V_O in a-In-Mg-O (In:Mg = 5:1), averaged across sites
functional: HISS + transition-state theory with r2SCAN prefactors
remark: a learned potential made the glass; not checked against measurements
log10 k$_{hop}$(100 °C) in s⁻¹, minimum-E$_{m}$ vacancy jump, vacancy charge +2: 4.0
log10 k$_{hop}$(250 °C) in s⁻¹, minimum-E$_{m}$ vacancy jump, vacancy charge +2: 6.6
log10 k$_{hop}$(400 °C) in s⁻¹, minimum-E$_{m}$ vacancy jump, vacancy charge +2: 8.0

O interstitial in an amorphous In-Zn mixed oxide (In:Zn = 1:5 by moles of metal), averaged across sites
functional: HSE06 (relaxed in HSE06) + transition-state theory with r2SCAN prefactors
remark: a learned potential made the glass; not checked against measurements; it may sooner change its charge at most sites; a lower hop is often missed
log10 of the excess oxide-ion jump frequency per second via the lowest-barrier path, q = -2, at 100 °C: -2.6
log10 of the excess oxide-ion jump frequency per second via the lowest-barrier path, q = -2, at 250 °C: 1.9
log10 of the excess oxide-ion jump frequency per second via the lowest-barrier path, q = -2, at 400 °C: 4.4

F interstitial in an amorphous In-Ga mixed oxide (In:Ga = 1:5 by moles of metal), averaged across sites
functional: HISS + transition-state theory with r2SCAN prefactors
remark: a learned potential made the glass; not checked against measurements; a lower hop is often missed; one hop doesn't show how mobile it is
log10 ν for the lowest-barrier F move to another site, ν in s⁻¹, q = -1, at 100 °C: 0.3
log10 ν for the lowest-barrier F move to another site, ν in s⁻¹, q = -1, at 250 °C: 3.9
log10 ν for the lowest-barrier F move to another site, ν in s⁻¹, q = -1, at 400 °C: 5.9

V_O filled by one H in amorphous Sn-Zn-O, Sn:Zn = 1:2, averaged across sites
functional: HSE06 + transition-state theory with r2SCAN prefactors
remark: a learned potential made the glass; not checked against measurements
log10 of the hop rate (s⁻¹) for the lowest-barrier H jump between metal atoms, charge state +1, 100 °C: -10.5
log10 of the hop rate (s⁻¹) for the lowest-barrier H jump between metal atoms, charge state +1, 250 °C: -3.6
log10 of the hop rate (s⁻¹) for the lowest-barrier H jump between metal atoms, charge state +1, 400 °C: 0.2

H interstitial in an amorphous In-Ta mixed oxide (In:Ta = 5:1 by moles of metal), averaged across sites
functional: HISS + transition-state theory with r2SCAN prefactors
remark: a learned potential made the glass; not checked against measurements
log10 of the proton hop rate (s⁻¹) to another O, lowest-barrier hop, charge state +1, 100 °C: 5.0
log10 of the proton hop rate (s⁻¹) to another O, lowest-barrier hop, charge state +1, 250 °C: 7.2

one H atom captured in an O vacancy in a-InGaSnO_x (In:Ga:Sn = 1:1:1), averaged across sites
functional: HISS + transition-state theory with r2SCAN prefactors
remark: a learned potential made the glass; not checked against measurements; in r2SCAN it would probably ionise first at some sites
log10 of the hop rate (s⁻¹) for the lowest-barrier jump of metal-bound H to form a hydroxyl, charge state +1, 100 °C: -5.5
log10 of the hop rate (s⁻¹) for the lowest-barrier jump of metal-bound H to form a hydroxyl, charge state +1, 250 °C: -0.3
log10 of the hop rate (s⁻¹) for the lowest-barrier jump of metal-bound H to form a hydroxyl, charge state +1, 400 °C: 2.7

an O vacancy holding one H in amorphous Al-Sn-Zn oxide (Al:Sn:Zn = 1:2:4), mean over sites
functional: HSE06 (relaxed in HSE06) + transition-state theory with r2SCAN prefactors
remark: a learned potential made the glass; not checked against measurements
log10 of the hop rate (s⁻¹) for the lowest-barrier jump of metal-bound H to form a hydroxyl, charge state +1, 100 °C: -2.1
log10 of the hop rate (s⁻¹) for the lowest-barrier jump of metal-bound H to form a hydroxyl, charge state +1, 250 °C: 2.4
log10 of the hop rate (s⁻¹) for the lowest-barrier jump of metal-bound H to form a hydroxyl, charge state +1, 400 °C: 4.9

amorphous indium tin zinc oxide (In:Sn:Zn = 3:1:2 in atomic ratio) with interstitial hydrogen, averaged across sites
functional: HSE06 + transition-state theory with r2SCAN prefactors
remark: a learned potential made the glass; not checked against measurements; only 5 of 18 sites gave a value; in r2SCAN it would probably ionise first at some sites; a larger cell would probably lower r2SCAN's barrier at most sites
log10 of the hop rate (s⁻¹) for the lowest-barrier jump of metal-bound H to form a hydroxyl, charge state -1, 100 °C: 4.5
log10 of the hop rate (s⁻¹) for the lowest-barrier jump of metal-bound H to form a hydroxyl, charge state -1, 250 °C: 6.9
log10 of the hop rate (s⁻¹) for the lowest-barrier jump of metal-bound H to form a hydroxyl, charge state -1, 400 °C: 8.3